Computed values

RPBE gives S at the Σ5 (210)[001] symmetric tilt grain boundary in fcc Au (one solute atom per 0.76 nm²) (remark: the same calculation in r2SCAN missed its lab check) an E_seg at the most favorable segregation site, relative to a substitutional site in bulk Au (negative if bound) of -0.59 eV.